DFT results

## Cr2ZnN [R3m, No. 160]
r²SCAN+SOC results
MAE/V: 0.26 MJ/m³
anisotropy energy E_ani: 0.038 meV per magnetic atom

## V4AuGeN2 [P-6m2, No. 187]
r²SCAN+SOC results
MAE/V: -1.19 MJ/m³
anisotropy energy E_ani: -0.18 meV per magnetic atom

## KNa2MnS4 [I-42m, No. 121]
r²SCAN+SOC results
MAE/V: -0.0016 MJ/m³
anisotropy energy E_ani: -0.0020 meV per magnetic atom

## Ta3MnGa2C2 [P3m1]
r²SCAN+SOC results
MAE/V: 0.40 MJ/m³
anisotropy energy E_ani: 0.27 meV per magnetic atom
magnetocrystalline anisotropy field μ₀H_A: 3.2 T
magnetic hardness parameter κ: 2.24
theoretical (BH)_max: 20 kJ/m³

## NiPt3Al [Cmcm, No. 63]
r²SCAN+SOC results
MAE/V: 0.70 MJ/m³
anisotropy energy E_ani: 0.31 meV per magnetic atom
magnetocrystalline anisotropy field μ₀H_A: 8.6 T
magnetic hardness parameter κ: 4.58
theoretical (BH)_max: 8 kJ/m³

## ZrMn3Pt12 [P4/mmm]
r²SCAN+SOC results
MAE/V: -0.27 MJ/m³
anisotropy energy E_ani: -0.14 meV per magnetic atom

## Y2Mg3Fe2 [Cmmm, No. 65]
r²SCAN+SOC results
MAE/V: 0.24 MJ/m³
anisotropy energy E_ani: 0.12 meV per magnetic atom

## Mn2Fe2Ni2GaAl [P-4m2]
r²SCAN+SOC results
MAE/V: 0.084 MJ/m³
anisotropy energy E_ani: 0.010 meV per magnetic atom
magnetocrystalline anisotropy field μ₀H_A: 0.27 T
magnetic hardness parameter κ: 0.42
theoretical (BH)_max: 108 kJ/m³